r2SCAN run on SrMg5In2 (Immm) finished: V/N = 27 A^3/atom
r2SCAN run on Ga6Mg (P4/nbm) finished: calculated band gap = 0.0 eV